Calculated properties

Compound, Space group, experimental value, Method, Computed bandgap [eV]
τ1-Fe3Al3Si2, -, -, r2SCAN meta-GGA, 0.00
NaNbO2, P63/mmc, -, r2SCAN meta-GGA, 1.73
BaSrY4O8, Pmc21, -, HSE06 hybrid DFT, 4.98
B1 barium telluride, -, -, HSE06 hybrid DFT, 2.30
silver lead pyrophosphate, P-1, -, HSE06 hybrid DFT, 4.00
Na2BSO4F3, P-1, -, HSE06 hybrid DFT, 8.03
layered perovskite calcium pyroniobate, P21, Ca2Nb2O7 (phase not stated): band gap 4.3 eV (powder), an optimally tuned hybrid with spin-orbit coupling, 5.25
Rb2W2O7, P21/c, -, GW (G0W0 from HSE06), 4.82
BYF, I222, -, HSE06 hybrid DFT, 8.74
InGeTe3, R-3, -, G0W0 with spin-orbit coupling, 1.07
Ba3AlF9, Pnma, -, HSE06 hybrid DFT, 8.95
Rb2LiCl3, Cmcm, -, HSE06 hybrid DFT, 6.58
RuIn3, P42/mnm, -, HSE06 hybrid DFT, 0.56
Ag2CuTaTe4, P-42m, -, an optimally tuned hybrid with spin-orbit coupling, 1.87
germanium selenide, Cmcm, "GeSe (orthorhombic, Pnma): band gap 1.16 eV", HSE06 hybrid DFT, 0.79
SrAgSF, P4/nmm, -, HSE06 hybrid DFT, 2.32